DFT results

According to PET-MAD-S 1.6+D3(BJ) (machine-learned potential), SiAsS in P-1 (+2.4% uniaxial strain along [100], other dimensions held) (remark: without LO-TO splitting) has a highest-frequency Γ mode without LO–TO splitting of 524 1/cm.
At the r2SCAN level, Ti3Mo2 in R-3m, rhombohedral (remark: without LO-TO splitting) shows a highest-frequency Γ mode without LO–TO splitting of 250 1/cm.
At the r2SCAN level, Be5Se2Te3 in I-4m2, tetragonal (at 12 GPa) (remark: without LO-TO splitting) shows a highest-frequency Γ mode without LO–TO splitting of 647 1/cm.
At the r2SCAN level, In7Sn2 in P-31m, trigonal (remark: without LO-TO splitting) shows a highest-frequency Γ mode without LO–TO splitting of 102 1/cm.